Calculated properties

With PET-OMat-S (machine-learned potential), we obtain for iron platinum (FePt) in R-3m, No. 166 an energy relative to the CsCl type structure of -75.44 meV/atom.